Calculated properties

r2SCAN run on tetragonal Ta₅Fe (P4/mmm) finished: C11 = 285 GPa, C12 = 157 GPa, C13 = 160 GPa, C33 = 277 GPa, C44 = 76.1 GPa, C66 = 68.6 GPa
r2SCAN run on monoclinic NiAsF (P2₁) finished: mean Ni Bader volume = 10.9 Å³, mean As Bader volume = 20.0 Å³, mean F Bader volume = 12.2 Å³
r2SCAN+rVV10 run on triclinic C₂₈H₃₈Br₂Cu₂N₂P₂PtS₂ (P1̄) finished: electron effective mass at 2° from the a axis = 1.3 m_e, conduction-band effective mass 5° off the ac-plane normal = 2.8 m_e, effective electron mass at 7° to the ab-plane normal = 21 m_e
r2SCAN run on rhombohedral CaNiSi₂ (R3̄m) finished: average Bader charge of Ca = 1.36 e, average Bader charge of Ni = -0.80 e, average Bader charge of Si = -0.28 e